Within harmonic transition-state theory on RPBE//rev-vdW-DF2, the reaction Co(acac)* + H* → Co* + Hacac* on Al/Co-terminated CoAl(110) (Hacac: acetylacetone (enol), acac: acetylacetonate) (remark: may include the slab's own magnetism; the program warned about an electronic state; only an estimate, as no saddle converged) is found to have a lg(k_rev/s⁻¹) at 300 °C, site-normalised, unit coverages of 10.7. Within harmonic transition-state theory on optB88-vdW//rev-vdW-DF2, *SiHCH2CHCH2 → *SiCH2CHCH2 + *H on the Co/Si-terminated CoSi2(110) facet (remark: the same calculation in rev-vdW-DF2 missed its lab check on barriers; the saddle has no imaginary mode on a rigid slab) is found to have a lg(k_rev/s⁻¹) at 300 °C, site-normalised, unit coverages of 9.8. Within harmonic transition-state theory on rev-vdW-DF2, SiH4(ads) → SiH3(ads) + H(ads) on Mo(110) at an O precoverage of 10.7 nm⁻² (cell cross-section 1.12 nm^2) (remark: this method missed its lab check on clean surfaces' barriers; the layer rearranges into a lower form than its reference; the layer rearranges into a higher form than its reference, and a lower one may exist; an adsorbed state may be short-lived; the layer has a lower arrangement that the search missed) is found to have a lg(k_rev/s⁻¹) at 300 °C, site-normalised, unit coverages of -0.5. the AlH(CH3)2Cl + TiCl3 → Al(CH3)2Cl + TiHCl3 reaction with all species adsorbed on Al-terminated Al3Ti(110) was studied in harmonic transition-state theory on rev-vdW-DF2 (remark: this method missed its lab check on barriers; an adsorbate has partly split; further bonds break past the saddle), where its lg(k_rev/s⁻¹) at 300 °C, site-normalised, unit coverages equals 5.3.